## InAlAsSb (Pmm2, #25)
AM05 results
V/N: 28.7 Å³ per atom

## ordered PbS0.8Se0.2 (C2/m, #12)
r2SCAN results
softest optical mode frequency at q = 0 (negative if unstable): 29.46 1/cm

## ordered In0.6Al0.4As (R3m, #160), +1.5% uniaxial deformation along [0001]
MACE-MPA-0 (machine-learned potential) results
E_strained − E_unstrained: 1.691 meV/atom
uniaxial stress (tension positive): 1.336 GPa

## Sr2Ru4Si3Ge (Amm2, #38), P = 7.5 GPa
MACE-MPA-0 (machine-learned potential) results
V/N: 17.6 Å³ per atom

## HgGa2Se2 (C2/m, #12)
r2SCAN results
V/N: 27.7 Å³ per atom

## ordered KI1.5Cl0.5 (P-1, #2)
PBEsol results
remark: doubtful
conduction-band effective mass: 0.62 m0

## CaB2SiO6 (R-3, #148), (11-20)-plane biaxial strain: +1%
HSE06+BSE results
lowest direct exciton binding energy: 1.397 eV
E_X (lowest bright state): 6.938 eV
refractive index at λ = 589 nm from the Bethe–Salpeter equation: 1.783

## Pt2NiIn (P4/mmm, #123)
r2SCAN+SOC results
magnetization M: 0.20 μ_B/atom